Simulation summary

crystal & case & method & remark & harmonic wavenumber (intensity-weighted mean) [cm-1] & harmonic wavenumber with D in place of H [cm-1] \\
\hline
clean Ru(0001) & band of the Ru-C stretch of CH bonded to two C and Ru (mixed with the skeletal bend at CH bonded to two C and Ru; the lower in wavenumber of 2 such; 2 modes per cell) at the reacting site after the step RuCp2 → Ru(C5H5)* + C5H5*, 1.0 nm² cell & r²SCAN+rVV10 & such values missed their lab check in r2SCAN+rVV10; the product may have lower forms & 306 & 283 \\